Formula	System	Method	Remark	Result
C–Cu pair (neutral atoms, isolated)	lowest electronic state found, interaction energy divided by the bare nuclear Coulomb repulsion	scalar-relativistic r2SCAN	not checked against measurements	Coulomb screening function at an internuclear distance of 0.4 Å 0.112; Coulomb screening function at an internuclear distance of 0.45 Å 0.0911; Coulomb screening function at an internuclear distance of 0.5 Å 0.0723; Coulomb screening function at an internuclear distance of 0.6 Å 0.0448; Coulomb screening function at an internuclear distance of 0.7 Å 0.0283; Coulomb screening function at an internuclear distance of 0.8 Å 0.0184
B–In pair (neutral atoms, isolated)	lowest electronic state found, interaction energy divided by the bare nuclear Coulomb repulsion	scalar-relativistic r2SCAN	not checked against measurements	Coulomb screening function at an internuclear distance of 1.5 Å 0.00178; Coulomb screening function at an internuclear distance of 1.6 Å 0.000857; Coulomb screening function at an internuclear distance of 1.8 Å -0.000354; Coulomb screening function at an internuclear distance of 2 Å -0.000964
Mo–Re pair (neutral atoms, isolated)	lowest electronic state found, interaction energy divided by the bare nuclear Coulomb repulsion	scalar-relativistic r2SCAN	not checked against measurements; lacks spin-orbit coupling, which matters here	Coulomb screening function at an internuclear distance of 1.1 Å 0.00317; Coulomb screening function at an internuclear distance of 1.2 Å 0.00204; Coulomb screening function at an internuclear distance of 1.3 Å 0.00126; Coulomb screening function at an internuclear distance of 1.4 Å 0.000737; Coulomb screening function at an internuclear distance of 1.5 Å 0.000389; Coulomb screening function at an internuclear distance of 1.6 Å 0.000164
Si–Zr pair (neutral atoms, isolated)	lowest electronic state found, interaction energy divided by the bare nuclear Coulomb repulsion	scalar-relativistic r2SCAN	not checked against measurements	Coulomb screening function at an internuclear distance of 0.5 Å 0.0689; Coulomb screening function at an internuclear distance of 0.6 Å 0.0463; Coulomb screening function at an internuclear distance of 0.7 Å 0.0330; Coulomb screening function at an internuclear distance of 0.8 Å 0.0247
an isolated pair of neutral He and Li atoms	lowest electronic state found, the interaction energy over the bare nuclei's repulsion	scalar-relativistic r2SCAN	not checked against measurements	Coulomb screening function at an internuclear distance of 0.25 Å 0.398; Coulomb screening function at an internuclear distance of 0.3 Å 0.352; Coulomb screening function at an internuclear distance of 0.35 Å 0.313; Coulomb screening function at an internuclear distance of 0.4 Å 0.277; Coulomb screening function at an internuclear distance of 0.45 Å 0.243; Coulomb screening function at an internuclear distance of 0.5 Å 0.212
an isolated pair of neutral Ne and La atoms	lowest electronic state found, the interaction energy over the bare nuclei's repulsion	scalar-relativistic r2SCAN	not checked against measurements; r2SCAN's free La atom has a configuration that isn't the lowest in CCSD(T)	Coulomb screening function at an internuclear distance of 0.9 Å 0.0152; Coulomb screening function at an internuclear distance of 1 Å 0.0106; Coulomb screening function at an internuclear distance of 1.1 Å 0.00767; Coulomb screening function at an internuclear distance of 1.2 Å 0.00568; Coulomb screening function at an internuclear distance of 1.3 Å 0.00428; Coulomb screening function at an internuclear distance of 1.4 Å 0.00324
Ni–Sb pair (neutral atoms, isolated)	lowest electronic state found, interaction energy divided by the bare nuclear Coulomb repulsion	scalar-relativistic r2SCAN	not checked against measurements	Coulomb screening function at an internuclear distance of 1.3 Å 0.00238; Coulomb screening function at an internuclear distance of 1.4 Å 0.00158; Coulomb screening function at an internuclear distance of 1.5 Å 0.00102; Coulomb screening function at an internuclear distance of 1.6 Å 0.000610; Coulomb screening function at an internuclear distance of 1.8 Å 0.000119; Coulomb screening function at an internuclear distance of 2 Å -0.000104
C–Mn pair (neutral atoms, isolated)	lowest electronic state found, interaction energy divided by the bare nuclear Coulomb repulsion	scalar-relativistic r2SCAN	not checked against measurements	Coulomb screening function at an internuclear distance of 0.35 Å 0.143; Coulomb screening function at an internuclear distance of 0.4 Å 0.117; Coulomb screening function at an internuclear distance of 0.45 Å 0.0967; Coulomb screening function at an internuclear distance of 0.5 Å 0.0789; Coulomb screening function at an internuclear distance of 0.6 Å 0.0507; Coulomb screening function at an internuclear distance of 0.7 Å 0.0319
Zr–Ag pair (neutral atoms, isolated)	lowest electronic state found, interaction energy divided by the bare nuclear Coulomb repulsion	scalar-relativistic r2SCAN	not checked against measurements; r2SCAN's free Zr atom has a configuration that isn't the lowest in CCSD(T)	Coulomb screening function at an internuclear distance of 1.1 Å 0.00516; Coulomb screening function at an internuclear distance of 1.2 Å 0.00361; Coulomb screening function at an internuclear distance of 1.3 Å 0.00253; Coulomb screening function at an internuclear distance of 1.4 Å 0.00176; Coulomb screening function at an internuclear distance of 1.5 Å 0.00122; Coulomb screening function at an internuclear distance of 1.6 Å 0.000836
Be–Y pair (neutral atoms, isolated)	lowest electronic state found, interaction energy divided by the bare nuclear Coulomb repulsion	scalar-relativistic r2SCAN	not checked against measurements	Coulomb screening function at an internuclear distance of 0.1 Å 0.478; Coulomb screening function at an internuclear distance of 0.125 Å 0.412; Coulomb screening function at an internuclear distance of 0.15 Å 0.358; Coulomb screening function at an internuclear distance of 0.2 Å 0.276; Coulomb screening function at an internuclear distance of 0.25 Å 0.223; Coulomb screening function at an internuclear distance of 0.3 Å 0.185
Kr–Mo pair (neutral atoms, isolated)	lowest electronic state found, interaction energy divided by the bare nuclear Coulomb repulsion	scalar-relativistic r2SCAN	not checked against measurements	Coulomb screening function at an internuclear distance of 0.7 Å 0.0237; Coulomb screening function at an internuclear distance of 0.8 Å 0.0171; Coulomb screening function at an internuclear distance of 0.9 Å 0.0124; Coulomb screening function at an internuclear distance of 1 Å 0.00900; Coulomb screening function at an internuclear distance of 1.1 Å 0.00654; Coulomb screening function at an internuclear distance of 1.2 Å 0.00475
Ru–Cs pair (neutral atoms, isolated)	lowest electronic state found, interaction energy divided by the bare nuclear Coulomb repulsion	scalar-relativistic r2SCAN	not checked against measurements	Coulomb screening function at an internuclear distance of 0.8 Å 0.0153; Coulomb screening function at an internuclear distance of 0.9 Å 0.0109; Coulomb screening function at an internuclear distance of 1 Å 0.00781; Coulomb screening function at an internuclear distance of 1.1 Å 0.00549; Coulomb screening function at an internuclear distance of 1.2 Å 0.00385; Coulomb screening function at an internuclear distance of 1.3 Å 0.00269